| crystal | symmetry | experimental value | theory | remark | heat of formation [eV atom⁻¹] |
|---|---|---|---|---|---|
| ordered GaP0.8Sb0.2 | I-4m2, no. 119 | - | DFT-PBEsol | - | -0.3 |
| AgIn2 | I4/mmm, no. 139 | - | WC | doubtful: it includes the strain energy of another functional's geometry | 0.0 |
| InB2Sb3 | P3m1, no. 156 | - | DFT-r2SCAN | - | 0.4 |
| ReWTe4 | P-6m2 | - | PET-OMAD-S (machine-learned potential) | doubtful: it includes the strain energy of another functional's geometry | 0.1 |
| ordered ZrSe1.25S0.75 | Cm, no. 8 | - | rev-vdW-DF2 | - | -1.3 |
| La2CoIn8 | P4/mmm, no. 123 | - | DFT-PBEsol | - | -0.4 |
| Zr3Si4C3Ge4 | R3m, no. 160 | - | DFT-r2SCAN | doubtful: it includes the strain energy of another functional's geometry | 0.2 |
| TiPt3SSe7 | Pm, no. 6 | - | DFT-PBE | doubtful: it includes the strain energy of another functional's geometry | -0.5 |
| AgYNF | P3m1, no. 156 | - | PET-MAD-S 1.6 (machine-learned potential) | doubtful: it includes the strain energy of another functional's geometry | -1.2 |
| moganite (SiO2) | C2/c | SiO2 (c II, P3121): formation enthalpy = -910.7 kJ/mol (298.15 K, crystalline form stable below 848 K) | DFT-PBE | - | -2.8 |
| RuCu | R-3m | - | DFT-PBE | doubtful: it includes the strain energy of another functional's geometry | 0.3 |
| BaZrS3 | P63/mmc | - | DFT-PBE | - | -1.8 |